WC predicts that cubic perovskite calcium hafnate (pressurized to 6 GPa) has an electron effective mass of 0.48 mₑ.

r2SCAN gives rubidium auride (Pm-3m) an electron effective mass of 0.26 mₑ.